In4IrCa (Pmma, #51) / r2SCAN+SOC / density of states within about 0.4 eV of the Fermi level 0.253 states/eV per atom